DFT results

Crystal  Space group  Case  Theory  Average outward relaxation of the first-neighbor shell around the defect [angstrom]  Maximum atomic displacement in the host lattice [angstrom]
Ga6AlAs4Sb3  Cm  neutral As vacancy (site 1 of 4), 42-atom cell  DFT (r2SCAN)  -0.623  2.428
Sb$_2$SeTe$_2$  P$\bar{1}$  Vac$_{Sb}^{×}$ defect (next to 1 Se and 5 Te), supercell size: 30 atoms  r²SCAN+D3(BJ)  -0.023  0.222
Ca$_2$MgPd$_4$Sb$_3$  P$\bar{4}$m2  Vac$_{Pd}^{×}$ defect (site 1 of 3), supercell size: 30 atoms  DFT (r2SCAN)  -0.113  0.115
CaFeSbO$_5$  C2/c  Vac$_{Fe}^{×}$ defect, supercell size: 32 atoms  DFT (r2SCAN)  0.078  0.930
In$_8$P$_5$As$_3$  P3m1  In$_{P}^{×}$ defect (site 1 of 5), supercell size: 48 atoms  DFT (r2SCAN)  0.192  0.198
Hf9Re4O3  P63/mmc  neutral Hf-on-Re antisite (next to 6 Hf and 6 Re), 32-atom cell  DFT (r2SCAN)  0.033  0.037
Ta$_2$Nb$_5$Rh  I4/mmm  Vac$_{Rh}^{×}$ defect, supercell size: 32 atoms  DFT (r2SCAN)  -0.030  0.041
Lu$_4$Ru$_7$Ge$_6$  Im$\bar{3}$m  Vac$_{Ru}^{×}$ defect (4-fold site), supercell size: 34 atoms  DFT (r2SCAN)  -0.032  0.059
TaMo  P4/nmm  Vac$_{Mo}^{×}$ defect (14-fold site), supercell size: 32 atoms  DFT (r2SCAN)  -0.017  0.035
Cd$_3$ZnS$_4$  Pm  Vac$_{Cd}^{×}$ defect (site 2 of 6), supercell size: 32 atoms  DFT (r2SCAN)  -0.058  0.113
YScCSe  P63mc  neutral Se vacancy, 32-atom cell  DFT (r2SCAN)  0.039  0.054
LaScAgGa  F$\bar{4}$3m  Sc$_{La}^{×}$ defect, supercell size: 32 atoms  DFT (r2SCAN)  -0.270  0.361
In$_5$P$_4$Sb  Cm  Vac$_{In}^{×}$ defect (site 5 of 5), supercell size: 30 atoms  DFT (r2SCAN)  -0.157  0.176
In$_3$Ga$_4$As$_2$Sb$_5$  P1  Vac$_{As}^{×}$ defect (next to 3 Ga and 1 In), supercell size: 28 atoms  DFT (r2SCAN)  -0.204  1.157
BaZn$_2$Si$_2$  I4/mmm  Vac$_{Ba}^{×}$ defect, supercell size: 25 atoms  DFT (r2SCAN)  -0.070  0.150
Na$_3$Tl$_2$Br$_5$  C2/m  Vac$_{Br}^{×}$ defect (4-fold site), supercell size: 30 atoms  DFT (r2SCAN)  0.139  0.439
BaYPt$_2$P$_2$  P$\bar{3}$m1  Vac$_{Ba}^{×}$ defect, supercell size: 24 atoms  DFT (r2SCAN)  -0.009  0.016
Cd4SeTe3  Pc  neutral Cd vacancy (site 1 of 4), 32-atom cell  DFT-PBEsol  -0.186  0.327
Pb$_7$S$_3$Se$_4$  C2/m  Vac$_{S}^{×}$ defect (site 2 of 2), supercell size: 42 atoms  hybrid DFT (HSE06)  -0.056  0.087
CuGe$_2$P$_3$  Imm2  Vac$_{Cu}^{×}$ defect, supercell size: 30 atoms  DFT (r2SCAN)  -0.102  0.123
Sc$_2$CoNiGa$_{10}$  P4/mmm  Vac$_{Ga}^{×}$ defect (next to 7 Ga, 2 Ni and 2 Sc), supercell size: 28 atoms  DFT (r2SCAN)  -0.037  0.399
YAu3Ga2  P-1  neutral Y-on-Au antisite (next to 3 Au, 5 Ga and 2 Y), 24-atom cell  DFT-PBEsol  0.090  0.988
Pd4Ag3Te  I4/mmm  neutral Ag vacancy (14-fold site), 32-atom cell  DFT (r2SCAN)  -0.056  0.179
Pt$_5$SSe$_8$Te  P3m1  Se$_{Pt}^{×}$ defect (site 1 of 5), supercell size: 45 atoms  r²SCAN+D3(BJ)  0.138  0.153